Simulation summary

Hg5Se2Te3 in I-4m2, (100) surface, 4.5 Å film
functional: PBEsol+D3(BJ)
CBM depth below vacuum: 3.71 eV

SrLaGaO4 in I4mm, (100) surface, 7.7 Å film
functional: HSE12
CBM depth below vacuum: 1.30 eV

orthorhombic CdHgS2 in Pna2_1, (100)-oriented surface, 7.2 Å thick layer
functional: DFT-LDA
CBM depth below vacuum: 4.93 eV

monoclinic HfZrSe2Te2 in Pm, nanosheet, 1 ML
functional: HSE06+D3(BJ)
remark: doubtful: this k-mesh is coarse for a metal
CBM depth below vacuum: 4.73 eV

rhombohedral CaMgSbI in R-3m, nanosheet, 2-layer slab
functional: HSE12+SOC
CBM depth below vacuum: 3.41 eV

monoclinic Mo2S3Te in P2/m, nanosheet, 3-layer slab
functional: rVV10
remark: doubtful
CBM depth below vacuum: 4.98 eV

monoclinic CsPdTe in C2/m, (010)-oriented surface, 6.9 Å thick layer
functional: HSE06 hybrid DFT
CBM depth below vacuum: 2.98 eV

ZnPbF6 in R-3, (10-10) surface, 4.6 Å film
functional: sX-LDA
CBM depth below vacuum: 8.78 eV

hexagonal LaNiSb in P6_3/mmc, (11-20)-oriented surface, 8.7 Å thick layer
functional: r²SCAN+rVV10
CBM depth below vacuum: 3.66 eV

monoclinic NaO2Cl in C2/c, (001)-oriented surface, 11.4 Å thick layer
functional: r2SCAN meta-GGA
CBM depth below vacuum: 2.26 eV

InGaTe2, nanosheet
functional: HSE03
remark: doubtful
CBM depth below vacuum: 3.90 eV

tetragonal Al3AsSb2 in I-4m2, (100)-oriented surface, 10.6 Å thick layer
functional: r2SCAN meta-GGA
CBM depth below vacuum: 4.31 eV

In3NP2 in Cmc21, (110) surface, 7.7 Å film
functional: DFT (PBEsol)
CBM depth below vacuum: 4.28 eV

monoclinic Lu2Zr2O7 in C2/m, (110)-oriented surface, 16.3 Å thick layer
functional: HSE06 hybrid DFT
CBM depth below vacuum: 2.54 eV

cubic IrAsTe in P2_13, (001)-oriented surface, 12.3 Å thick layer
functional: HISS
CBM depth below vacuum: 4.36 eV

trigonal InAlPSb in P3m1, (11-20)-oriented surface, 8.5 Å thick layer
functional: PBEsol+D3(BJ)
CBM depth below vacuum: 3.72 eV